Computed values

We ran r²SCAN on the (100) surface of Mg6TiO8 (space group Fm-3m) (ending in Mg2TiO4 over O, from the bulk band edges) and found that its ionisation energy is 6.07 eV.
When the P_C–Ge_Si center in 4H-carborundum is calculated with HSE, the binding energy of the complex (EF at the VBM, positive means attraction) is -0.04 eV, the binding energy of the complex (EF at midgap, positive means attraction) is -0.04 eV, the binding energy of the complex (EF at the CBM, positive means attraction) is -0.04 eV and the binding energy of the complex (neutral pair from neutral constituents, positive means attraction) is -0.04 eV.
When O_Te in marcasite iron ditelluride (space group Pnnm) (in the growth environment that most promotes this defect) is calculated with r2SCAN with HSE06 band edges (remark: further charges may be stable), the energy of formation for net charge +1 with the electron chemical potential at the VBM is 2.94 eV, the energy of formation for net charge 0 with the electron chemical potential at the VBM is 3.36 eV, the energy of formation for net charge -1 with the electron chemical potential at the VBM is 3.74 eV and the energy of formation for net charge -2 with the electron chemical potential at the VBM is 4.86 eV.
We ran r2SCAN with HSE06 band edges on Ni on Mg's site in SrMg2S3 (space group P-3m1) (in the growth that favours it most) and found that its energy of formation for net charge +2 with the electron chemical potential at the VBM is -0.22 eV, its energy of formation for net charge +1 with the electron chemical potential at the VBM is 0.09 eV, its energy of formation for net charge 0 with the electron chemical potential at the VBM is 0.64 eV, its energy of formation for net charge -1 with the electron chemical potential at the VBM is 3.06 eV and its energy of formation for net charge -2 with the electron chemical potential at the VBM is 6.19 eV.
We ran r²SCAN on YCoC (001) (space group P42/mmc) (outermost layer half a plane of Y, subsurface CoC) and found that its isotropic part of the surface stress tensor (positive for tension) is 0.9 N/m.
We ran HSE on zinc-blende cadmium(II) selenide (110) (space group F-43m) (outermost layer CdSe, subsurface CdSe, from the bulk band edges) and found that its ionisation energy is 6.26 eV. As measured, CdSe (phase not stated) has an ionisation energy of 6.62 eV (single crystal, (110) face, 1x1 surface).
We ran r2SCAN with HSE06 band edges on Al_Mg in magnesite (magnesium carbonate) (remark: further charges may be stable) and found that its emission FWHM at 300 K for hole capture in charge state 0 is 0.57 eV.
We ran r2SCAN with HSE06 band edges on N_S in Mg4HgS5 (space group R3m) (on the 3a site, fractional coordinates 0, 0, 0.15) (remark: further charges may be stable) and found that its number of unpaired spins in charge state 0 is 1 and its number of unpaired spins in charge state -1 is 0.00.